crystal, space group, case, method, remark, result
Bi4Sr4Rb3K, #107, -, PBEsol, doubtful, directional harmonic mean hole mass ⟨1/mh*⟩⁻¹ 0.828 m₀
Sn5SSe3Te, R3m, -1.5% uniaxial strain along [0001], HSE06, -, calculated E_gap 0.0 eV